{"compound": "wurtzite aluminum nitride", "system": "complex of an interstitial H atom and substitutional Zr on the Al site, charge +1, spin 1/2, about Cs symmetry, nucleus: N with 4 Al at 1.89 to 1.90 Å, 2.29 Å from the atom with the most spin", "method": "r2SCAN on HSE06 geometries", "remark": "this charge is never the stable one", "quadrupolar coupling constant CQ for nitrogen-14 [MHz]": -0.10, "∫(ρ↑ − ρ↓) dV over the atom's Voronoi cell [electrons]": 0.069}
{"compound": "hexagonal gallium(III) nitride", "system": "complex of a Ga monovacancy and substitutional Be on the Ga site, charge -2, spin 1, about C1 symmetry, nucleus: N with 1 Be at 1.76 Å and 2 Ga at 1.92 to 1.93 Å, with the most spin", "method": "r2SCAN on HSE06 geometries", "quadrupolar coupling constant CQ for nitrogen-14 [MHz]": 4.19, "∫(ρ↑ − ρ↓) dV over the atom's Voronoi cell [electrons]": 0.842}